Relaxed structures from a DFT study of interstitial O near the interface of amorphous HfO2 on amorphous InGaZnO4

They can include metastable forms and reference structures, such as a clean host or a free molecule. Learned potentials proposed many of the starting structures, and made any amorphous part.

A periodic cell (Ga20Hf40In20O161Zn20, charge +1, net moment 1 μB), relaxed in r2SCAN:
261
Lattice="11 0 0 0 11 0 0 0 26.3517" pbc="T T T"
O 7.889 1.05 0.071
O 6.058 8.404 0.103
In 1.726 9.317 0.239
O 4.388 5.709 0.439
O 5.189 0.092 0.477
Ga 0.871 4.341 0.712
O 3.442 8.272 0.672
In 9.557 2.151 0.901
O 10.38 5.597 0.887
Zn 5.232 2.027 0.996
O 0.212 7.962 1.128
O 7.636 9.775 1.538
Zn 6.989 7.512 1.585
O 7.193 5.439 1.671
In 4.84 9.572 1.826
In 1.887 1.044 1.907
In 9.7 9.552 1.866
O 0.745 10.297 1.858
O 0.743 2.841 1.98
O 1.847 5.368 1.983
Zn 7.268 0.598 2.067
O 3.657 2.161 2.198
Ga 9.001 5.516 2.237
In 3.637 6.61 2.194
O 8.787 7.457 2.323
O 6.602 2.419 2.385
Ga 0.657 6.771 2.481
O 9.218 3.666 2.646
O 9.249 0.868 2.662
Zn 6.178 4.226 2.831
O 5.364 7.747 2.776
O 3.202 10.454 2.845
Zn 2.941 3.787 2.878
O 1.991 7.828 3.14
O 5.849 10.855 3.405
O 4.518 4.885 3.455
O 10.466 5.932 3.649
Ga 1.613 9.62 3.579
Zn 4.244 0.953 3.711
Zn 8.124 2.461 3.845
In 0.095 3.84 3.789
O 10.33 9.294 3.937
O 1.211 0.634 4.097
O 7.68 5.971 4.538
In 9.125 7.601 4.528
In 10.179 0.381 4.595
O 1.99 4.002 4.576
In 5.8 7.157 4.727
Ga 6.825 10.368 4.857
O 3.683 6.81 4.958
O 7.282 8.639 5.01
O 6.802 3.239 5.096
O 8.161 0.663 5.243
O 10.19 2.647 5.211
O 3.737 1.753 5.389
O 2.047 9.438 5.444
In 3.669 4.782 5.52
Ga 7.28 4.804 5.907
In 2.005 0.659 6.074
Zn 5.418 2.173 6.087
Ga 2.99 8.011 6.11
O 5.955 0.093 6.341
O 5.645 5.593 6.314
O 9.908 7.529 6.494
O 10.956 10.748 6.503
O 4.731 8.494 6.719
Zn 0.38 8.804 6.77
Ga 10.611 3.08 6.95
Ga 7.705 0.998 7.076
O 8.318 4.922 7.44
O 1.831 7.443 7.415
O 3.275 4.432 7.535
O 0.038 4.79 7.467
Ga 4.832 10.163 7.471
O 0.973 1.944 7.617
Ga 9.738 6.138 7.636
O 6.434 2.243 7.747
Zn 5.558 6.987 7.674
O 3.103 10.772 7.702
O 9.168 2.185 7.771
Zn 1.744 5.586 8.001
O 8.418 10.623 8.082
In 10.368 0.404 8.42
O 7.168 7.296 8.688
In 7.802 3.456 8.944
O 0.52 9.545 8.879
O 5.695 10.414 9.066
Zn 1.992 2.265 9.179
Ga 4.197 4.48 9.195
O 4.503 6.397 9.182
In 7.506 9.217 9.238
Ga 2.307 10.003 9.207
O 10.195 6.746 9.383
Zn 5.484 1.387 9.477
O 3.907 2.648 9.586
O 3.611 8.876 9.847
O 6.076 4.45 9.973
O 2.387 5.339 10.02
Ga 10.851 8.39 10.188
O 2.152 0.451 10.302
O 7.143 1.965 10.321
O 10.101 0.919 10.399
Ga 3.127 7.09 10.351
In 6.289 6.529 10.498
O 9.031 3.966 10.644
O 9.179 9.103 10.663
Ga 9.603 5.703 10.804
O 1.277 2.768 10.956
O 1.463 7.878 10.99
Ga 4.774 9.824 11.004
O 6.322 8.727 11.088
O 4.991 0.596 11.362
In 8.345 0.681 11.375
Zn 0.634 0.579 11.549
In 3.36 1.838 11.6
Ga 1.658 4.447 11.565
O 8.124 6.451 11.604
Zn 6.818 3.343 11.726
O 4.469 6.713 11.814
O 0.039 5.38 11.917
O 3.392 3.921 12.176
In 8.114 8.544 12.44
In 9.944 3.214 12.509
O 0.463 9.82 12.494
O 3.719 9.272 12.641
Ga 1.827 8.595 12.773
O 8.024 2.197 12.889
Ga 4.428 5.202 12.863
O 7.753 10.547 12.961
O 6.149 4.516 13.101
O 10.854 1.472 13.187
Zn 5.185 8.07 13.336
O 2.744 1.031 13.407
O 9.946 7.463 13.41
O 1.982 6.823 13.481
O 1.075 3.929 13.603
Zn 7.73 5.79 13.686
O 6.94 7.554 13.77
O 9.392 4.646 13.958
Zn 10.553 10.526 14.016
Hf 0.269 5.761 14.145
Zn 3.396 10.388 14.298
O 10.552 8.099 14.418
Hf 1.462 2.131 14.485
Hf 7.45 0.959 14.589
O 4.268 5.59 14.68
O 1.979 8.951 14.815
O 5.69 2.291 15.028
O 4.669 8.339 15.232
O 9.069 10.892 15.232
Hf 2.994 7.176 15.343
Hf 5.653 4.261 15.38
O 0.751 0.31 15.533
O 7.342 5.195 15.637
O 8.459 2.34 15.712
O 6.16 10.864 15.733
O 2.901 2.671 15.847
O 1.653 5.662 15.811
O 0.113 2.77 15.932
O 10.203 5.983 15.913
Hf 9.18 4.25 16.183
O 3.483 10.779 16.169
Hf 10.018 1.142 16.536
Hf 4.592 1.351 16.547
Hf 5.83 9.073 16.747
Hf 1.301 9.719 16.776
O 7.51 8.081 16.902
O 2.387 7.845 17.18
O 10.806 8.239 17.157
O 5.37 4.228 17.306
Hf 1.781 3.344 17.503
Hf 0.585 6.382 17.46
O 10.886 4.319 17.648
O 5.063 7.389 17.811
O 10.495 10.593 17.792
O 8.296 4.621 17.934
O 5.893 1.47 18.062
Hf 6.743 6.116 18.13
Hf 9.034 8.749 18.143
O 9.356 1.973 18.273
O 3.497 2.286 18.274
O 2.262 10.249 18.38
O 2.106 5.147 18.552
O 5.156 9.881 18.551
O 7.987 10.416 18.55
O 1.055 1.96 18.667
Hf 3.562 8.495 19.03
Hf 5.243 3.219 19.174
O 8.103 7.185 19.187
Hf 9.822 3.769 19.299
O 10.585 6.127 19.313
Hf 9.684 0.422 19.63
Hf 2.586 0.841 19.698
O 5.83 5.297 19.663
O 1.678 7.771 19.715
Hf 6.33 0.236 19.764
O 9.982 8.933 19.97
O 6.868 2.518 20.185
O 4.585 1.275 20.381
Hf 1.384 5.768 20.387
O 8.624 4.779 20.516
O 0.524 0.161 20.61
O 4.291 7.583 20.648
O 3.032 9.925 20.623
O 9.703 2.198 20.748
O 0.424 4.028 20.711
O 4.174 3.829 20.795
O 8.13 0.159 20.919
Hf 9.258 6.68 20.91
Hf 0.79 9.121 21.051
O 2.283 1.993 21.389
O 6.001 9.919 21.458
Hf 4.673 5.716 21.594
Hf 7.558 3.55 21.758
O 0.157 7.007 21.754
Hf 0.388 2.232 21.871
O 7.917 7.819 21.859
O 2.555 5.929 21.99
Hf 4.14 2.334 22.332
O 6.513 5.209 22.27
Hf 4.193 9.229 22.267
Hf 7.916 9.771 22.397
O 2.087 8.682 22.603
O 10.089 9.541 22.57
O 4.044 0.225 22.847
O 8.949 5.606 22.849
O 6.175 2.428 22.889
O 5.091 7.384 23.094
O 4.156 4.286 23.216
O 8.74 2.869 23.259
O 0.615 0.808 23.45
O 0.423 3.394 23.515
Hf 1.536 6.959 23.459
Hf 7.251 6.719 23.56
O 8.524 0.107 24.017
O 7.265 8.756 24.115
O 3.27 2.117 24.303
Hf 9.701 4.409 24.343
Hf 10.409 10.411 24.377
O 3.965 9.265 24.513
O 6.129 0.301 24.576
Hf 7.327 1.981 24.581
O 0.097 6.013 24.599
O 2.955 6.335 24.708
Hf 4.131 0.238 24.878
O 5.894 5.834 24.881
O 0.618 8.62 24.887
Hf 1.209 2.058 25
Hf 4.005 4.343 25.184
O 8.492 6.348 25.253
Hf 4.585 7.415 25.315
O 8.242 3.602 25.602
O 5.574 3.066 25.738
Hf 7.279 10.016 25.791
O 10.803 0.798 25.923
O 10.746 3.335 25.92
Hf 10.158 7.267 25.867
O 9.307 9.246 25.91
O 2.263 3.684 26.015
O 2.385 0.38 26.119
Zn 6.864 4.827 26.226

A periodic cell (Ga20Hf40In20O161Zn20, charge +2), relaxed in r2SCAN:
261
Lattice="11 0 0 0 11 0 0 0 26.3517" pbc="T T T"
O 7.862 1.016 0.094
O 6.068 8.389 0.111
In 1.727 9.306 0.232
O 4.404 5.712 0.441
O 5.189 0.093 0.465
Ga 0.885 4.351 0.711
O 3.447 8.263 0.673
In 9.532 2.18 0.892
O 10.382 5.602 0.897
Zn 5.227 2.043 0.991
O 0.208 7.971 1.123
Zn 7.002 7.529 1.607
O 7.608 9.78 1.563
O 7.19 5.431 1.71
In 4.832 9.574 1.817
In 1.889 1.056 1.903
In 9.716 9.581 1.857
O 0.766 10.301 1.854
Zn 7.258 0.609 2.039
O 0.77 2.864 1.99
O 1.866 5.388 1.968
O 3.668 2.165 2.189
In 3.66 6.611 2.236
O 6.657 2.426 2.335
Ga 9.01 5.521 2.252
O 8.792 7.474 2.3
Ga 0.67 6.781 2.47
O 9.248 0.838 2.632
O 9.232 3.665 2.652
O 5.383 7.77 2.786
O 3.221 10.467 2.847
Zn 2.944 3.784 2.884
Zn 6.226 4.208 2.95
O 1.998 7.842 3.128
O 5.881 10.907 3.373
O 4.519 4.873 3.451
O 10.466 5.952 3.638
Ga 1.628 9.631 3.577
Zn 4.243 0.963 3.712
In 0.111 3.857 3.796
Zn 8.181 2.463 3.886
O 10.337 9.305 3.925
O 1.219 0.652 4.089
O 7.69 6.019 4.54
In 9.149 7.623 4.546
In 10.198 0.381 4.605
O 2 4.036 4.577
In 5.817 7.229 4.765
Ga 6.85 10.419 4.841
O 3.699 6.842 4.922
O 6.768 3.322 5.005
O 7.317 8.695 4.979
O 8.176 0.725 5.226
O 10.184 2.669 5.206
O 3.746 1.774 5.378
O 2.08 9.466 5.425
In 3.678 4.823 5.525
Ga 7.284 4.844 5.904
In 2.024 0.662 6.076
Zn 5.425 2.203 6.075
Ga 3.011 8.036 6.095
O 5.968 0.126 6.315
O 5.657 5.639 6.316
O 9.919 7.544 6.511
O 10.977 10.75 6.505
O 4.771 8.501 6.692
Zn 0.399 8.812 6.807
Ga 10.626 3.105 6.951
Ga 7.728 1.017 7.087
O 8.336 4.925 7.42
O 1.85 7.467 7.39
O 3.297 4.492 7.538
O 0.051 4.812 7.479
Ga 4.866 10.174 7.458
O 0.994 1.962 7.589
O 6.464 2.29 7.704
Ga 9.741 6.155 7.661
Zn 5.579 7.007 7.712
O 3.129 10.757 7.69
O 9.19 2.201 7.773
Zn 1.755 5.625 8.023
O 8.45 10.623 8.049
In 10.392 0.42 8.428
O 7.215 7.3 8.691
In 7.83 3.488 8.948
O 0.55 9.551 8.89
O 5.737 10.438 9.036
Zn 2.025 2.288 9.146
Ga 4.217 4.533 9.208
O 4.53 6.443 9.225
In 7.538 9.233 9.241
Ga 2.343 10.021 9.222
O 10.202 6.756 9.41
Zn 5.499 1.412 9.458
O 3.929 2.696 9.564
O 3.622 8.908 9.915
O 6.107 4.485 9.988
O 2.409 5.394 10.027
Ga 10.846 8.413 10.195
O 2.158 0.499 10.258
O 7.166 1.987 10.289
O 10.101 0.949 10.398
Ga 3.157 7.136 10.441
In 6.332 6.562 10.527
O 9.022 4.012 10.668
O 9.192 9.14 10.684
O 1.29 2.781 10.924
Ga 9.633 5.739 10.864
O 1.425 7.859 11.052
O 6.378 8.745 11.065
Ga 4.825 9.851 11.074
O 5.006 0.656 11.304
In 8.344 0.704 11.378
Zn 0.659 0.617 11.533
Ga 1.684 4.453 11.53
In 3.366 1.867 11.582
Zn 6.82 3.373 11.709
O 8.167 6.5 11.676
O 0.07 5.325 11.946
O 4.514 6.723 11.853
O 3.4 3.941 12.169
In 9.936 3.204 12.505
In 8.119 8.591 12.491
O 0.482 9.909 12.497
O 3.954 9.331 12.688
O 7.991 2.224 12.891
Ga 4.43 5.21 12.894
Ga 1.373 8.343 12.914
O 7.627 10.602 12.939
O 6.158 4.519 13.126
O 10.757 1.413 13.186
O 2.685 1.009 13.34
O 10.561 7.5 13.313
Zn 5.223 8.104 13.384
O 2.075 6.636 13.494
O 1.052 3.784 13.599
Zn 7.747 5.8 13.705
O 6.938 7.551 13.82
O 9.401 4.639 13.971
O 9.719 8.436 13.992
Zn 10.381 10.464 13.957
Hf 0.33 5.607 14.191
Zn 3.298 10.316 14.194
Hf 1.405 2.003 14.495
Hf 7.356 0.971 14.569
O 4.285 5.52 14.731
O 1.858 8.796 14.777
O 5.608 2.251 15.036
O 8.951 10.894 15.229
O 4.652 8.264 15.284
Hf 5.691 4.224 15.388
Hf 3.006 7.092 15.357
O 0.631 0.234 15.493
O 8.378 2.359 15.716
O 7.359 5.205 15.658
O 6.066 10.833 15.73
O 2.833 2.581 15.848
O 0.048 2.73 15.938
O 1.685 5.553 15.87
O 10.242 5.992 15.893
O 3.325 10.73 16.075
Hf 9.177 4.243 16.185
Hf 9.931 1.118 16.523
Hf 4.507 1.261 16.518
Hf 1.267 9.693 16.746
Hf 5.829 9.032 16.756
O 7.494 8.023 16.927
O 2.365 7.812 17.176
O 10.786 8.219 17.167
O 5.389 4.254 17.32
Hf 1.751 3.334 17.484
Hf 0.583 6.372 17.474
O 10.868 4.314 17.643
O 5.047 7.376 17.846
O 10.454 10.581 17.787
O 5.833 1.448 18.037
O 8.3 4.611 17.951
Hf 6.739 6.092 18.131
Hf 9.02 8.724 18.149
O 9.323 1.96 18.278
O 3.461 2.264 18.259
O 2.228 10.237 18.361
O 5.104 9.884 18.52
O 7.948 10.388 18.541
O 2.098 5.117 18.575
O 1.021 1.978 18.693
Hf 3.533 8.477 19.019
Hf 5.207 3.201 19.145
O 8.099 7.16 19.203
Hf 9.815 3.756 19.3
O 10.579 6.102 19.324
Hf 9.661 0.407 19.623
Hf 6.301 0.227 19.743
Hf 2.543 0.828 19.684
O 5.825 5.281 19.685
O 1.66 7.748 19.711
O 9.967 8.916 19.978
O 6.828 2.482 20.162
O 4.546 1.25 20.371
Hf 1.377 5.739 20.394
O 8.623 4.759 20.542
O 0.498 0.15 20.61
O 2.991 9.904 20.618
O 0.404 4.013 20.734
O 4.273 7.578 20.654
O 9.668 2.185 20.757
O 4.152 3.812 20.781
O 8.102 0.145 20.909
Hf 9.251 6.67 20.915
Hf 0.785 9.104 21.043
O 2.258 1.974 21.391
O 5.976 9.907 21.447
Hf 4.673 5.697 21.576
Hf 7.53 3.511 21.73
O 0.153 7.004 21.762
Hf 0.363 2.215 21.867
O 7.893 7.81 21.86
O 2.551 5.919 21.997
Hf 4.112 2.313 22.308
O 6.51 5.181 22.283
Hf 4.175 9.208 22.25
Hf 7.901 9.765 22.389
O 2.072 8.672 22.611
O 10.054 9.542 22.581
O 4.02 0.208 22.837
O 6.152 2.4 22.883
O 8.955 5.636 22.87
O 5.089 7.359 23.1
O 4.149 4.27 23.199
O 8.693 2.887 23.27
O 0.6 0.798 23.459
O 0.388 3.378 23.519
Hf 1.522 6.947 23.456
Hf 7.246 6.709 23.552
O 8.497 0.105 24.032
O 7.252 8.745 24.115
O 3.259 2.111 24.293
Hf 9.688 4.403 24.351
Hf 10.393 10.409 24.38
O 3.957 9.252 24.513
O 6.107 0.293 24.569
Hf 7.286 1.988 24.578
O 0.084 6.011 24.612
O 2.95 6.321 24.716
Hf 4.107 0.231 24.864
O 5.873 5.807 24.886
O 0.593 8.621 24.892
Hf 1.191 2.059 25.001
Hf 4.002 4.329 25.157
O 8.464 6.326 25.277
Hf 4.571 7.41 25.314
O 8.241 3.573 25.643
O 5.576 3.056 25.72
Hf 7.261 10.006 25.77
O 10.774 0.814 25.929
O 10.749 3.351 25.929
Hf 10.14 7.261 25.879
O 9.285 9.248 25.935
O 2.266 3.68 26.007
O 2.372 0.375 26.11
Zn 6.87 4.839 26.255

A periodic cell (Ga20Hf40In20O161Zn20, charge +2), relaxed in r2SCAN:
261
Lattice="11 0 0 0 11 0 0 0 26.3517" pbc="T T T"
O 7.87 1.026 0.095
O 6.066 8.395 0.11
In 1.726 9.311 0.231
O 4.402 5.714 0.436
O 5.194 0.097 0.469
Ga 0.876 4.352 0.708
O 3.446 8.267 0.67
In 9.543 2.173 0.898
O 10.377 5.602 0.89
Zn 5.225 2.045 0.993
O 0.208 7.97 1.123
Zn 7 7.529 1.601
O 7.611 9.782 1.56
O 7.189 5.434 1.703
In 4.83 9.575 1.816
In 1.886 1.054 1.9
In 9.712 9.573 1.859
O 0.761 10.3 1.855
Zn 7.256 0.609 2.041
O 0.757 2.858 1.984
O 1.861 5.385 1.966
O 3.662 2.166 2.189
Ga 9.008 5.52 2.246
In 3.657 6.612 2.224
O 6.644 2.422 2.348
O 8.789 7.472 2.303
Ga 0.668 6.78 2.471
O 9.243 0.842 2.643
O 9.226 3.665 2.652
O 5.379 7.768 2.782
O 3.216 10.467 2.848
Zn 2.939 3.788 2.874
Zn 6.226 4.212 2.939
O 1.999 7.84 3.128
O 4.52 4.872 3.445
O 5.876 10.899 3.378
O 10.465 5.948 3.636
Ga 1.625 9.628 3.576
Zn 4.244 0.964 3.71
In 0.104 3.852 3.796
Zn 8.171 2.459 3.883
O 10.332 9.3 3.927
O 1.211 0.648 4.091
O 7.691 6.008 4.539
In 9.145 7.615 4.547
In 10.19 0.374 4.607
O 1.995 4.031 4.571
In 5.814 7.215 4.754
Ga 6.842 10.408 4.846
O 3.695 6.83 4.923
O 6.772 3.312 5.02
O 7.311 8.684 4.985
O 8.17 0.712 5.235
O 10.182 2.665 5.212
O 3.744 1.771 5.378
O 2.066 9.456 5.427
In 3.685 4.806 5.511
Ga 7.287 4.839 5.91
In 2.016 0.663 6.07
Zn 5.421 2.2 6.082
Ga 3.003 8.025 6.089
O 5.96 0.118 6.321
O 5.657 5.634 6.312
O 9.915 7.532 6.515
O 10.968 10.739 6.51
O 4.759 8.5 6.687
Zn 0.389 8.8 6.811
Ga 10.619 3.099 6.957
Ga 7.715 1.011 7.089
O 8.327 4.931 7.438
O 1.852 7.455 7.397
O 3.3 4.45 7.52
O 0.039 4.806 7.494
Ga 4.848 10.17 7.454
O 0.987 1.954 7.594
O 6.456 2.28 7.715
Ga 9.736 6.157 7.682
Zn 5.578 7.01 7.697
O 3.11 10.756 7.684
O 9.183 2.195 7.778
Zn 1.76 5.596 7.989
O 8.427 10.624 8.071
In 10.376 0.408 8.426
O 7.192 7.314 8.707
O 0.514 9.537 8.91
In 7.822 3.475 8.952
O 5.705 10.426 9.044
Zn 2.032 2.251 9.147
Ga 4.224 4.496 9.185
O 4.521 6.411 9.191
Ga 2.31 9.998 9.196
In 7.509 9.241 9.266
O 10.177 6.774 9.433
Zn 5.494 1.387 9.482
O 3.932 2.664 9.574
O 3.606 8.875 9.851
O 6.099 4.471 9.973
O 2.405 5.345 9.993
O 2.171 0.461 10.266
O 7.152 1.975 10.307
Ga 10.834 8.419 10.26
O 10.103 0.944 10.398
Ga 3.138 7.093 10.364
In 6.311 6.543 10.519
O 9 4.011 10.689
O 9.159 9.16 10.716
O 1.298 2.749 10.929
Ga 9.616 5.74 10.876
O 1.456 7.842 11.021
Ga 4.743 9.82 11.035
O 6.3 8.734 11.099
O 4.98 0.593 11.347
In 8.351 0.7 11.383
Zn 0.659 0.602 11.522
Ga 1.681 4.432 11.508
In 3.366 1.845 11.596
Zn 6.855 3.381 11.714
O 8.141 6.506 11.67
O 4.482 6.7 11.819
O 0.082 5.329 11.925
O 3.392 3.926 12.17
In 9.963 3.205 12.521
In 8.063 8.609 12.501
O 0.527 9.858 12.474
O 3.686 9.237 12.647
Ga 1.749 8.492 12.822
O 8.033 2.228 12.891
Ga 4.42 5.2 12.884
O 7.6 10.617 12.943
O 6.153 4.522 13.107
O 10.813 1.408 13.182
O 10.478 7.488 13.232
Zn 5.146 8.059 13.324
O 2.744 1.002 13.386
O 2.096 6.715 13.503
O 1.059 3.814 13.595
Zn 7.738 5.812 13.682
O 6.889 7.556 13.803
O 9.738 8.409 13.948
O 9.417 4.669 13.951
Zn 10.473 10.455 13.956
Hf 0.359 5.666 14.157
Zn 3.35 10.328 14.274
Hf 1.445 2.035 14.493
Hf 7.396 0.983 14.571
O 4.301 5.564 14.714
O 1.876 8.836 14.819
O 5.653 2.278 15.027
O 4.634 8.354 15.223
O 9.021 10.911 15.193
Hf 5.696 4.25 15.378
Hf 3.02 7.128 15.386
O 0.684 0.255 15.5
O 7.369 5.22 15.628
O 8.429 2.374 15.706
O 6.116 10.862 15.736
O 2.872 2.622 15.842
O 0.098 2.743 15.937
O 1.697 5.584 15.853
O 10.26 6.024 15.861
O 3.404 10.755 16.135
Hf 9.193 4.276 16.16
Hf 9.972 1.141 16.516
Hf 4.551 1.313 16.53
Hf 5.816 9.063 16.74
Hf 1.261 9.7 16.765
O 7.486 8.061 16.919
O 2.358 7.828 17.196
O 10.778 8.233 17.168
O 5.402 4.256 17.309
Hf 1.766 3.351 17.481
Hf 0.583 6.385 17.462
O 10.871 4.335 17.623
O 5.026 7.382 17.787
O 10.462 10.597 17.784
O 8.306 4.645 17.921
O 5.859 1.467 18.05
Hf 6.731 6.115 18.121
Hf 9.014 8.744 18.151
O 9.337 1.98 18.267
O 3.477 2.288 18.261
O 2.229 10.247 18.373
O 5.128 9.881 18.534
O 7.963 10.415 18.55
O 2.096 5.137 18.566
O 1.034 1.99 18.679
Hf 3.536 8.497 19.023
Hf 5.222 3.22 19.153
O 8.088 7.182 19.196
Hf 9.815 3.78 19.285
O 10.578 6.117 19.312
Hf 9.659 0.434 19.619
Hf 2.554 0.847 19.683
O 5.816 5.306 19.668
O 1.663 7.768 19.722
Hf 6.307 0.238 19.751
O 9.966 8.918 19.978
O 6.839 2.51 20.174
O 4.556 1.268 20.373
Hf 1.377 5.759 20.389
O 8.614 4.779 20.515
O 0.495 0.168 20.606
O 4.28 7.591 20.647
O 3.002 9.924 20.621
O 9.668 2.211 20.749
O 0.405 4.029 20.721
O 4.157 3.827 20.781
O 8.109 0.163 20.917
Hf 9.25 6.684 20.903
Hf 0.779 9.123 21.047
O 2.262 1.989 21.39
O 5.983 9.918 21.453
Hf 4.671 5.712 21.573
Hf 7.553 3.534 21.739
O 0.148 7.009 21.76
Hf 0.365 2.233 21.863
O 7.903 7.819 21.863
O 2.551 5.931 21.991
Hf 4.121 2.327 22.309
O 6.507 5.196 22.272
Hf 4.178 9.224 22.252
Hf 7.904 9.774 22.39
O 2.072 8.683 22.609
O 10.064 9.55 22.578
O 4.025 0.221 22.84
O 6.162 2.422 22.887
O 8.944 5.614 22.854
O 5.088 7.37 23.096
O 4.148 4.282 23.197
O 8.713 2.878 23.272
O 0.598 0.809 23.453
O 0.4 3.392 23.515
Hf 7.245 6.714 23.549
Hf 1.523 6.956 23.452
O 8.501 0.108 24.034
O 7.25 8.754 24.114
O 3.263 2.124 24.296
Hf 9.687 4.41 24.35
Hf 10.397 10.417 24.38
O 3.961 9.262 24.511
O 6.111 0.304 24.571
Hf 7.296 1.994 24.576
O 0.084 6.017 24.605
O 2.949 6.33 24.713
Hf 4.112 0.241 24.865
O 5.876 5.817 24.882
O 0.596 8.627 24.891
Hf 1.193 2.066 24.995
Hf 3.997 4.334 25.156
O 8.472 6.338 25.261
Hf 4.573 7.416 25.307
O 8.233 3.59 25.631
O 5.572 3.066 25.727
Hf 7.262 10.013 25.77
O 10.784 0.813 25.929
O 10.743 3.348 25.923
Hf 10.143 7.267 25.873
O 9.287 9.252 25.933
O 2.26 3.688 26.007
O 2.376 0.379 26.111
Zn 6.852 4.835 26.254
